{"formula": "potassium bismuth plutonium sulfide (K2BiPuS4)", "sg": "P2/m", "xc": "DFT-HSE06", "theoretical band gap [eV]": 2.42}
{"formula": "Ta5Ge3", "sg": "I4/mcm", "xc": "DFT-r2SCAN", "remark": "metallic, and in good metals electrons carry most of the heat", "electronic thermal conductivity from the Wiedemann–Franz law at 300 K [W m⁻¹ K⁻¹]": 22, "B/G": 1.81, "longitudinal sound velocity vL [km/s]": 5.14, "S-wave velocity VS [km/s]": 2.90, "Debye-averaged speed of sound [km/s]": 3.22, "Debye characteristic temperature [K]": 377, "minimum lattice thermal conductivity κ_min [W m⁻¹ K⁻¹]": 0.94}
{"formula": "sodium rhenium hydride (Na2ReH9)", "sg": "Pnma", "xc": "DFT-r2SCAN", "volume per atom [Å3/atom]": 9.2}
{"formula": "Mo2Ti4C3Sb3", "sg": "C2/c", "xc": "DFT-r2SCAN", "per-atom electron population of the occupied Ti(3d) states": 2.9, "centroid of the occupied Ti 3d PDOS (EF = 0) [eV]": -2.70, "per-atom electron population of the occupied Mo(4d) states": 5.2, "centroid of the occupied Mo 4d PDOS (EF = 0) [eV]": -3.37, "per-atom electron population of the occupied C(2p) states": 3.3, "centroid of the occupied C 2p PDOS (EF = 0) [eV]": -4.21}
{"formula": "La3Ir4Ge4", "sg": "Immm", "xc": "DFT-r2SCAN", "interband contribution to ε2 at 3 eV": 14, "interband contribution to ε2 at 5 eV": 9.5}
{"formula": "Mg2ZrZn3 intermetallic", "sg": "P4/mmm", "xc": "DFT-r2SCAN", "free-carrier plasma frequency [eV]": 4.56, "RMS Fermi velocity [×10⁵ m/s]": 6.20, "product of electrical resistivity ρ and carrier mean free path λ [×10⁻¹⁶ Ω m²]": 15.9, "ħω_p,min [eV]": 3.46, "ωp,max [eV]": 5.02, "product of resistivity and electron mean free path along the most favourable axis [×10⁻¹⁶ Ω m²]": 13.4}
{"formula": "C11H19Cl2NO3RuS2", "sg": "P-1", "xc": "r2SCAN+rVV10", "abs(CQ) for Ru [MHz]": 71.4, "highest nuclear quadrupole resonance frequency of ruthenium [MHz]": 19.1}
{"formula": "Ta4Sn intermetallic", "sg": "C2/m", "xc": "DFT-r2SCAN", "5d-projected local density of states at the Fermi level per eV per tantalum atom": 0.90, "5s-projected local density of states at the Fermi level per eV per tin atom": 0.057, "5p-projected local density of states at the Fermi level per eV per tin atom": 0.13}